Computed values

HfI4 adsorbed on bare cubic TaN(100), distorted (supercell area of 1.54 nm²) was studied in transition-state theory on optB88-vdW//r2SCAN+rVV10 (remark: not checked against measurements; a structure isn't fully relaxed; its electronic state is in doubt; the ideal slab's distortion is peculiar to this cell), where its Arrhenius E$_a$ for molecular desorption at 250 °C equals 3.95 eV, its log10 k$_{des}$ (k$_{des}$ in s⁻¹) for desorption of the intact molecule at 150 °C equals -28.2, its log10 k$_{des}$ (k$_{des}$ in s⁻¹) for desorption of the intact molecule at 250 °C equals -19.2, its log10 k$_{des}$ (k$_{des}$ in s⁻¹) for desorption of the intact molecule at 350 °C equals -13.1 and its log10 k$_{des}$ (k$_{des}$ in s⁻¹) for desorption of the intact molecule at 450 °C equals -8.7.
gaseous RuOBr⁻ (quintet, anion of: bromooxoruthenium) was studied in ωB97M-V//ωB97X-D3(BJ) (remark: the singlet is spin-contaminated, so the true gap may differ much), where its ΔE$_{elec}$(singlet − quintet) equals 0.39 eV.
Within rev-vdW-DF2//r2SCAN+rVV10, the reaction In* + 3 F* + 2 HNMe2(g) → In vacancy + InF(NMe2)2(g) + 2 HF(g) at a top In atom (originally bonded to 6 F) on InF$_3$ (01-12) (cell area 1.17 nm²) (remark: r2SCAN+rVV10 missed its lab check on which materials etch) is found to have an energy change of the overall reaction per etched atom of 5.12 eV.
Within r²SCAN, a regular Si-N bond near the interface of nitrided SiO2 on 4H-SiC(11-20) (0.8 Å into the 4H-SiC from interface 1, total charge 0, reaction: Si-N + H2 → Si-H + H-N) (remark: one path at one site in one model; not checked against measurements) is found to have a barrier for the forward reaction of 2.07 eV, a reverse activation energy of 0.92 eV and a reaction energy, ΔE of 1.15 eV.
gaseous InMe2(OH) (name: hydroxodimethylindium) was studied in ωB97M-V//ωB97X-D3(BJ), where its In 5p character of the added electron's orbital in the geometry-optimised anion equals 41 %, its In 5s character of the added electron's orbital in the geometry-optimised anion equals 23 %, its C 2p character of the added electron's orbital in the geometry-optimised anion equals 10 %, its O 2p character of the added electron's orbital in the geometry-optimised anion equals 6 %, its H 1s character of the added electron's orbital in the geometry-optimised anion equals 5 % and its proportion of the additional electron's orbital in the relaxed negative ion not described by the free atoms' occupied shells equals 11 %.
Within RPBE//rev-vdW-DF2, atomic F adlayer on Co/Si-terminated CoSi$_2$(110) (A = 1.21 nm²) (remark: not checked against measurements) is found to have a mean reaction energy per adsorbate for forming the adlayer from F$_2$(g), at 0.8 nm⁻² of -3.62 eV and a mean reaction energy per adsorbate for forming the adlayer from F$_2$(g), at 2.5 nm⁻² of -3.66 eV.
Within r²SCAN, a Zn atom (neighbours O at 1.89 and 1.90 Å; H at 1.73 Å; nearest metal Zn at 2.83 Å; 1.73 Å from the defect) with the most spin in its sphere at an O vacancy holding one H (charge 0; as H on metal; the missing O was bonded to 1 Ga and 3 Zn; nearest metals Zn at 1.8 Å, Ga at 1.9 Å, Zn at 2.2 Å, Zn at 2.7 Å and Zn at 3.5 Å) in amorphous indium gallium zinc oxide with an atomic ratio of In:Ga:Zn = 1:3:6 (remark: not checked against measurements; a learned potential made the glass; it may ionize in a larger cell; the isotropic part lacks core polarization; this form is never the stable one in HSE06) is found to have an a$_{iso}$(⁶⁷Zn) of 263 MHz, a ⁶⁷Zn hyperfine principal value (smallest in magnitude) of 251 MHz, a ⁶⁷Zn HFC tensor principal value of intermediate magnitude of 254 MHz and a largest-magnitude principal value of the ⁶⁷Zn hyperfine tensor of 284 MHz.
Within r2SCAN on r2SCAN+rVV10 geometries, a surface O atom (bonded to H and Si, and to Al of the adsorbate; donating an H bond to O; 0.1 Å below the adsorbate-free surface's top heavy atom) beside intact adsorbed AlCl3 on silanol-terminated SiO$_2$ (α-cristobalite, (101) face) with 4.9 single ≡Si–OH sites per nm² (coverage = 0.61/nm2) is found to have a ground-state q$_{Bader}$(O) of -1.55 e and a Bader charge of O with the core hole (hole charge included) of -0.95 e.
Within ωB97M(2)//PBE0-D3(BJ), the gas-phase reaction Zr(nPr)(NMe2)3 → ZrH(NMe2)3 + propene (remark: not checked against measurements) is found to have a one-step enthalpic barrier at 298 K of 129.3 kJ/mol.
Within rev-vdW-DF2, CH$_2$NH on Pt(111) (remark: this method missed its lab check on binding energies) is found to have an adsorption Gibbs free energy ΔG$_{ads}$(T, p) at T = 200 °C and p = 10 Pa, harmonic approximation of -0.17 eV, an adsorption Gibbs free energy ΔG$_{ads}$(T, p) at T = 300 °C and p = 10 Pa, harmonic approximation of 0.11 eV and an adsorption Gibbs free energy ΔG$_{ads}$(T, p) at T = 400 °C and p = 10 Pa, harmonic approximation of 0.38 eV.
Atomic sulfur adsorbed on the (111) surface of Ag (metallic silver) (Fm-3m) (S* on the step hcp site, S–Ag bonds: 1 to the step edge and 2 to the terrace, one adsorbate per 8.6 Å step length, non-reconstructed (332) vicinal slab, 13.2 Å terraces, close-packed B-step with a triangular microfacet) was studied in GGA-PBEsol, where its z − z(unrelaxed step edge) equals 1.65 Å, its lateral position relative to the bulk-terminated step edge (lower-terrace side positive) equals -1.52 Å and its closest S-Ag contact equals 2.39 Å.
Within HSE06//r2SCAN+rVV10, a rearranged form of hydroxylated hexagonal La2O3(0001), with OH, after replacing 10.0 OH per nm² by Cl (1.20 nm² cell) (remark: a rebuilt layer, which a real surface needn't reach) is found to have an E$_v$ of the slab's upper half relative to E$_{vac}$ of -7.73 eV and a conduction band edge of the slab's upper half on the absolute (vacuum) scale of -2.24 eV.